Calculations on CePaS3 in Pnma, no. 62 with r2SCAN yield a nearest neighbours (Pa–S) of 2.79 Å and a nearest neighbours (Ce–S) of 2.86 Å. With r2SCAN shifted to the HSE06 gap, we obtain for SiS2 in Pna21 a refractive index at 589 nm (along a) of 2.34, a refractive index at 589 nm (along b) of 2.36 and a refractive index at 589 nm (along c) of 2.35. With r2SCAN shifted to the HSE06 gap, we obtain for Rb2RhCl2F4 in I4/mmm, no. 139 a refractive index at 589 nm (across c) of 1.70 and a refractive index at 589 nm (along c) of 1.89. Calculations on SrMgZn in P4/nmm, no. 129 with r2SCAN yield a states at the Fermi level of 0.62 per eV per atom. Calculations on La2MnCo3As4 in P-4m2 with r2SCAN yield a log moment slope with log volume of 0.89 and a hydrostatic bulk modulus of 99.1 GPa. With HSE06, we obtain for CrSb2F in I4/mmm, no. 139 a calculated band gap of 0.00 eV. Calculations on Co2AuZn3 in Cmmm, no. 65 with r2SCAN yield a nearest neighbours (Co–Zn) of 2.55 Å and a nearest neighbours (Au–Zn) of 2.63 Å. With r2SCAN, we obtain for LaHfIr2Zn in I-4m2, no. 119 an electrons per atom (filled shells, La 5d) of 2.1, a band centre from the Fermi level (filled shells, La 5d) of -2.88 eV, an electrons per atom (filled shells, La 4f) of 0.2, a band centre from the Fermi level (filled shells, La 4f) of -2.18 eV, an electrons per atom (filled shells, Hf 5d) of 3.0 and a band centre from the Fermi level (filled shells, Hf 5d) of -2.74 eV.